Q: What does r2SCAN+rVV10+SOC give for PtTe in R3̄m?
A: The density of states N(E) averaged over approximately EF ± 0.4 eV is 0.429 states/eV per atom.

Task: estimate the HSE06 hybrid DFT result for the neutral O vacancy (V_O) in Hg₂Zn₂OF₆ in Fd3̄m (44-atom cell, chemical potentials of the pure elements) (remark: doubtful: it includes the strain energy of another functional's geometry).
Answer: E_f 1.8 eV

Task: estimate the r2SCAN meta-GGA result for RbKPdBr₄ in Pmmm.
Answer: lattice parameter a 4.408 Å, unit cell dimension b 7.438 Å and unit-cell edge length c 7.658 Å

Task: estimate the r2SCAN+rVV10 result for RuIr (101̄0) in P3̄m1 (7.0 Å thick film).
Answer: work function φ 5.2 eV

Q: What does r2SCAN meta-GGA give for neutral He at an interstitial site (Heᵢ) in BaMnWO₆ in P312 (27-site supercell)?
A: The total spin magnetic moment of the cell is 9 μ_B and the highest spin magnetic moment among all atomic sites is 2.646 μ_B.

Q: What does DFT-LDA give for Pb₃ZnSSe₃ in Amm2?
A: The volume is 26 Å³ per atom.

Q: What does TM give for the neutral C vacancy (V_C) in TaNbCN in P6₃mc (32-atom cell, chemical potentials of the pure elements) (remark: doubtful: it includes the strain energy of another functional's geometry)?
A: The E_f is 1.5 eV.

Q: What does rMS-RPBEl give for a substitutional In impurity at the Cd site (In_Cd) (next to 3 S and 1 Se) in Cd₆S₄SeTe in R3 (1 out of 12)?
A: The substitution energy is 0.9 eV.

Task: estimate the PET-OMat-S+D3(BJ) (machine-learned potential) result for the neutral As vacancy (V_As) in Hg₃As₂Cl₂ in P1̄ (35-atom cell, chemical potentials of the pure elements).
Answer: E_f 0.9 eV

Task: estimate the rMS-RPBEl result for VPd₃Cu₂ (101) in P4/mmm (13.2 Å thick film) (remark: doubtful: it includes the strain energy of another functional's geometry).
Answer: surface energy per unit area 1.8 J/m^2

Q: What does rVV10 give for GeO in Pca2₁?
A: The volume is 17 Å³ per atom.

Q: What does r2SCAN+rVV10 give for a substitutional Ni impurity at the Au site (Ni_Au) (4-fold site) in BaAu₂GaSi in Cmme (1 out of 12)?
A: The substitution energy is 0.3 eV.